DFT results

amorphous SiO$_2$ surface at a coverage of 4.1 OH per nm², O atom (in CO2; bonded to C) of reacted CO2 (inserted into a surface Si-O bond), adsorbate coverage of 0.69 per nm² by r²SCAN on r²SCAN+rVV10 geometries (remark: one small patch, and a learned potential made the glass; the surface is metastable, as it has a lower form; other products may be lower) => ground-state q$_{Bader}$(O) -1.20 e, Q$_{Bader}$ of O (final state, incl. core-hole charge) -0.67 e, Bader electrons gained by the adsorbate upon core-hole creation (overestimates the charge transfer) 0.29
a free-standing (-111) film of 5 cation layers cut from monoclinic (P21/c) Hf0.5Zr0.5O2, Hf and Zr in alternate planes, at -3% biaxial strain, bare by r²SCAN+rVV10 (remark: not checked against measurements) => in-plane σ$_{bulk}$ parallel to the 6.52 Å cell edge at the same strain (σ > 0 in tension) -13.83 GPa, normal stress in the film plane at 90° to the 6.52 Å cell edge for bulk material under identical strain (compression negative) -15.81 GPa, magnitude of the in-plane shear stress along the 6.52 Å cell edge in the bulk crystal at the same strain 1.90 GPa, surface stress along the 6.52 Å cell edge (tensile positive) 3.80 N/m, surface stress f$_⊥$ (perpendicular to the 6.52 Å cell edge, positive for tension) 2.93 N/m, surface shear stress magnitude along the 6.52 Å cell vector 0.05 N/m
a Si dangling bond (backed by three Si) with As in place of the Si near the interface of SiO2 on Si0.75Ge0.25(001) strained to Si, 0.8 Å into the Si0.75Ge0.25 from interface 2 by DFT-HSE06 (remark: one site in one model) => total spin moment in charge state 0 0.00 Bohr magnetons, nearest-neighbor distance of the As atom, to Si, charge state 0 2.42 Å, IAO-based partial atomic charge on As at total charge 0 -0.16 e
InCl$_3$ on fluorinated α-Al$_2$O$_3$(0001) with 15.3 bridging F/nm², intact molecule, surface coverage 0.73 nm^-2 by HSE06-D3//r²SCAN+rVV10 (remark: not checked against measurements; counts from the monomer, though the vapour can be largely dimers) => adsorption energy (negative if bound) -0.61 eV
zircon-type HfSiO$_4$, interstitial boron, chemical potentials referenced to the elemental phases by DFT-HSE06 (remark: a lower state may be missing; not checked against measurements) => midgap formation energy 2.57 eV, stable charge state q at midgap E$_F$ 3 e, E$_f$(q = +3, E$_F$ = E$_{VBM}$) -8.25 eV, E$_f$(q = +1, E$_F$ = E$_{VBM}$) 0.63 eV, E$_f$(q = -1, E$_F$ = E$_{VBM}$) 11.06 eV, E$_f$(q = -2, E$_F$ = E$_{VBM}$) 16.93 eV
amorphous InGaZnO4, H atom (neighbours In at 1.73 Å (which has 4 O); nearest O at 2.42 and 2.49 Å) at interstitial H (charge -1; as H on metal; nearest metals In at 1.7 Å, Ga at 2.4 Å, In at 2.6 Å, In at 3.1 Å and In at 3.2 Å) by DFT-r2SCAN (remark: such values missed their lab check, which had only other elements; a learned potential made the glass; usually not the lowest form at this charge) => ²H quadrupole coupling C_Q (eQV_zz/h) 0.064 MHz, electric field gradient asymmetry parameter 0.10
gas-phase dissociative attachment (e + AlCl(OSiH$_3$) → SiH$_3$O + AlCl⁻) by ωB97M-V//ωB97X-D3(BJ) (remark: not checked against measurements) => thermochemical onset at 0 K 3.46 eV
transformation of Br$_2$ plus InCl$_2$(SbH$_2$)(H$_2$O) into SbH$_2$Br plus InBrCl$_2$(H$_2$O) under aqueous conditions, in pure water, 1 M undissociated molecules, continuum solvation only by DLPNO-CCSD(T)/CBS//B3LYP-D4 plus ωB97M-V/SMD solvation (remark: checked against only a few measurements) => Gibbs free energy of reaction at 25 °C -216.2 kJ mol⁻¹
bare (100) face of TiN, reaction Mo(cht)(CO)3 → Mo(cht)(CO)2* + CO* (Mo(cht)(CO)3 = tricarbonyl(cycloheptatriene)molybdenum) at a full inhibitor layer of butylphosphonic acid (bound by BuPO3H2 → PC4H10O3* + ½ H2; 5.6 per nm²), less one molecule per cell,, 1.78 nm² periodic slab model by rev-vdW-DF2//r²SCAN+rVV10 (remark: not checked against measurements; a surface atom is drawn up, over an unknown barrier; from a constrained structure, not a true saddle; its electronic state is in doubt) => energy barrier with respect to the adsorbed state 8.85 eV
freestanding ($\bar{1}$11)-oriented monoclinic ZrO$_2$ (P21/c) thin film with a thickness of 5 cation layers, 1 O replaced by 2 F apiece on each surface per 44 Å² cell by r²SCAN+rVV10 (remark: not checked against measurements; the k-mesh can miss a band edge) => EA (bulk band edge, mean of both faces) 3.20 eV
2H-WS$_2$ (No. 194), potassium-for-tungsten substitution by r²SCAN+rVV10 (remark: this charge state isn't settled) => nearest-neighbour K–S distance, charge state -1 2.61 Å, K displacement from the ideal lattice site, charge state -1 0.27 Å
gaseous (dimethylamino)trimethylsilane (SiMe3(NMe2)), N atom (bonded to 2 C and Si), in the isolated-molecule limit by r²SCAN ΔSCF on r²SCAN+rVV10 geometries => N 1s binding energy (referenced to the vacuum level, calibrated to one measured line) 403.73 eV, E$_B$(N 1s) − E$_B$(N 1s of N bonded to 3 H in gas-phase NH$_3$) -1.79 eV, ΔBE_initial(N 1s) vs. N bonded to 3 H in NH$_3$(g) -0.16 eV, core-hole screening part of the N 1s CLS relative to N coordinated to 3 H in an isolated NH$_3$ molecule -1.63 eV
monoclinic Hf$_{0.5}$Zr$_{0.5}$O$_2$, space group P21/c, with Sn substituted on 6.25% of the cation sublattice, on a (001) polar-phase template at +2% epitaxial strain, in its own energetically favored orientation, one Hf$_{15}$Zr$_{15}$Sn$_2$O$_{64}$ quasirandom configuration by r²SCAN+rVV10 => average AIM (Bader) charge of Sn 2.61 e, average AIM (Bader) charge of Hf 2.72 e, average AIM (Bader) charge of Zr 2.69 e, average AIM (Bader) charge of O -1.35 e
amorphous HfO2 between W(110) electrodes, mean line of the regular W atoms inside the electrode in a stack by PBEsol ΔSCF on r²SCAN geometries (remark: one small model of the interface; the stack has a lower, rebuilt form) => Fermi-level-referenced W 4f7/2 binding energy (calibrated with one measured line) 31.14 eV
Ru replacing one Si atom at a depth of 0.6 Å in Ni-terminated δ-Ni$_2$Si(100), b < a < c setting by r²SCAN+rVV10 on rescaled rev-vdW-DF2 geometries (remark: the same calculation in rev-vdW-DF2 missed its lab check on pure metals; reference state: metastable, as a structure with a displaced host atom lies lower) => E$_{segr}$ from a like site at 3.5 Å depth to this site (negative if exothermic) -0.34 eV
clean Mo(110), reaction Ru(dmpd)2 → C14H21Ru* + H* (by C-H scission; Ru(dmpd)2 = bis(2,4-dimethylpentadienyl)ruthenium), 1.12 nm² periodic slab model by optB88-vdW//r²SCAN+rVV10 (remark: r2SCAN+rVV10 missed its lab check on barriers) => energy of the transition state with respect to the separated reactants -3.55 eV